DFT results

| formula | symmetry | case | functional | result |
|---|---|---|---|---|
| GaAlSe3 | R3c | - | DFT-PBEsol | VRH shear modulus G 31.65 GPa; Young's modulus E in the Hill approximation 83.61 GPa; elastic modulus C11 130.1 GPa; elastic modulus C12 63.04 GPa; elastic modulus C13 45.30 GPa; elastic modulus C33 133.2 GPa |
| InGaAlAs₃ | Imm2 | (010)-oriented surface, 4.2 Å thick film | r2SCAN+D3(BJ) | electron affinity (EA) 3.7 eV |
| Ti₂CN | P4/mmm | - | DFT-PBE | volume 10 A^3/atom |
| NiAl₇ | C2/m | neutral nitrogen interstitial defect, 32-atom simulation cell | DFT (r2SCAN) | average DOS within approximately ±0.4 eV of the Fermi level 0.337 states/eV per atom |